Task: estimate the r²SCAN result for InAgYCa in #216.
Answer: plasma frequency 4.45 eV, rms Fermi velocity 5.86 ×10⁵ m/s and resistivity times mean free path 15.4 ×10⁻¹⁶ Ω m²

Task: estimate the r²SCAN result for Cu2YSr in #123.
Answer: plasma frequency 4.64 eV, rms Fermi velocity 4.61 ×10⁵ m/s, resistivity times mean free path 11.1 ×10⁻¹⁶ Ω m², lowest plasma frequency 4.02 eV, highest plasma frequency 4.93 eV and resistivity times mean free path along best axis 9.98 ×10⁻¹⁶ Ω m²

Q: What does r²SCAN give for ZrTi2Al4 in I4/mmm?
A: The plasma frequency is 3.13 eV, the rms Fermi velocity is 3.54 ×10⁵ m/s, the resistivity times mean free path is 18.8 ×10⁻¹⁶ Ω m², the lowest plasma frequency is 3.07 eV, the highest plasma frequency is 3.24 eV and the resistivity times mean free path along best axis is 18.1 ×10⁻¹⁶ Ω m².

Task: estimate the r²SCAN result for GaPdNiZr in #216.
Answer: plasma frequency 4.32 eV, rms Fermi velocity 3.87 ×10⁵ m/s and resistivity times mean free path 10.8 ×10⁻¹⁶ Ω m²